DFT results

Task: estimate the MACE-MPA-0 (machine-learned potential) result for Mn2FeNi [No. 123].
Answer: modulus of rigidity (Hill average) 65.60 GPa, E_VRH 169.7 GPa, stiffness matrix element C11 161.6 GPa, stiffness matrix element C12 130.8 GPa, stiffness matrix element C13 113.8 GPa and stiffness matrix element C33 191.2 GPa

Q: What does PET-OMat-S (machine-learned potential) give for CsZnBr3 [No. 194]?
A: The modulus of rigidity (Hill average) is 3.92 GPa, the E_VRH is 10.57 GPa, the stiffness matrix element C11 is 18.56 GPa, the stiffness matrix element C12 is 7.62 GPa, the stiffness matrix element C13 is 4.22 GPa and the stiffness matrix element C33 is 36.88 GPa.